Calculated properties

Cu2Ag4Sc2B in I4/mmm, tetragonal (with the lattice vectors of Sc2Rh4Cu2B) was studied in MS1, where its density of states within about 0.2 eV of the Fermi energy equals 0.590 states/eV per atom. Within r²SCAN, YK2O6Cl in Fm-3m, cubic is found to have a frequency of the lowest Γ-point optical mode (negative values denote imaginary frequencies) of 172.0 cm⁻¹, a ⟨ε∞⟩ of 3.844, a n_avg (long-wavelength limit, mean over directions) of 1.961 and a birefringence Δn (ne − no) of 0.000. Within HSE12+SOC, TiVSiGe3 in C2, monoclinic is found to have a density of states within about 0.2 eV of the Fermi energy of 0.238 states/eV per atom. ZnNi6Ta in P-6m2, hexagonal was studied in GGA-PBEsol, where its intrinsic resistivity at 300 K equals 23.8 μΩ cm. Be4NaSb3 in R-3m, rhombohedral was studied in MS1, where its density of states within about 0.2 eV of the Fermi energy equals 0.094 states/eV per atom. Within r²SCAN, Al5P3As2 in Imm2, orthorhombic (P = 4 GPa) (remark: without LO-TO splitting) is found to have a highest phonon wavenumber at q = 0 (without LO–TO splitting) of 469 cm⁻¹. Within M06-SX, Zn4MgSeTe4 in Imm2, orthorhombic (+2.4% axial strain in the [001] direction) is found to have a calculated band gap Eg of 2.29 eV. Al2Pd2MgBa in P-3m1, trigonal was studied in HISS+SOC, where its calculated band gap Eg equals 0.00 eV. IrRu2Si3 in P4/mmm, tetragonal was studied in HSE (remark: without LO-TO splitting), where its highest phonon wavenumber at q = 0 (without LO–TO splitting) equals 453 cm⁻¹. Al3As2Sb in I-4m2, tetragonal was studied in PET-OMat-S (machine-learned potential), where its c44 equals 43.85 GPa, its νH equals 0.260, its Vickers hardness predicted by an empirical model equals 5.193 GPa, its longitudinal sound velocity vl (polycrystalline) equals 5.280 km/s, its transverse sound velocity vt of the polycrystalline aggregate equals 3.007 km/s and its ΘD (elastic) equals 337.4 K. Within GGA-PBEsol, KSrBi in F-43m (remark: without LO-TO splitting) is found to have a highest phonon wavenumber at q = 0 (without LO–TO splitting) of 124 cm⁻¹. Within PET-OMAD-S (machine-learned potential), insizwaite (Bi2Pt) is found to have a bulk modulus B0 of 88 GPa. Within r²SCAN, SnHgCu2Se3Te in Cm, monoclinic ((010)-plane biaxial strain: -0.5%) is found to have a frequency of the lowest Γ-point optical mode (negative values denote imaginary frequencies) of 33.50 cm⁻¹. As4Se5 in P21/m (at 3 GPa) was studied in LDA, where its volume per atom equals 22.8 Å3/atom. RbCs3HFBr2 in Pm, monoclinic was studied in r²SCAN, where its volume per atom equals 36.7 Å3/atom. Measurements on MoS3 (phase not stated) find a formation enthalpy of -61.2 kcal/mol (298 K). MoS3 in Imma, orthorhombic was studied in r²SCAN, where its formation energy from the elements equals -0.38 eV/atom. Cd2Be2SeTe3 in Amm2, orthorhombic was studied in PET-OMat-S (machine-learned potential) (remark: without LO-TO splitting), where its highest phonon wavenumber at q = 0 (without LO–TO splitting) equals 453 cm⁻¹. Ba2N in P4/nmm, tetragonal was studied in GGA-PBEsol (remark: doubtful), where its nearest-neighbor distance averaged over all atoms equals 2.442 Å and its mean N-site bond distance (CN = 5) equals 2.658 Å. CuAl2-type CuIn2 in I4/mcm was studied in sX-LDA, where its calculated band gap Eg equals 0.00 eV. Zn2YGe in P4/mmm, tetragonal was studied in GGA-PBEsol, where its volume per atom equals 18.1 Å3/atom. Rh3Cu in I4/mmm, tetragonal was studied in HSE, where its calculated band gap Eg equals 0.00 eV. SrPtSb in P-6m2 was studied in LDA+SOC, where its density of states within about 0.2 eV of the Fermi energy equals 0.518 states/eV per atom and its Fermi-surface average of vF equals 5.715 10⁵ m/s. Within optB88-vdW, Sn4Al2O11 in P-1, triclinic is found to have an electron effective mass m* of 0.26 mₑ. ZnPd3Ag2 in P4/mmm, tetragonal was studied in HSE, where its formation energy from the elements equals -0.37 eV/atom.